According to r²SCAN+rVV10, fluorinated hexagonal La2O3(0001) with F in a reconstructed form, after substituting 2 F for each of 5.0 O per nm² (cell area 1.20 nm²) (remark: from a provisional projection) has an initial average ICOHP of the back bonds to fluorine and oxygen left intact by the modification, for surface lanthanum that binds 1 of the introduced fluorine atoms of -3.11 eV and an ICOHP_avg of unbroken back bonds to F and O (modified surface, surface La bonded to 1 added F) of -3.20 eV.